Th6SiP7 in R3 | DFT (r2SCAN) | theoretical density: 8.29 g/cc | energy relative to the most stable decomposition products: 106 meV per atom | cohesive energy: 6.03 eV/atom | density of states at the Fermi level: 0.48 per eV per atom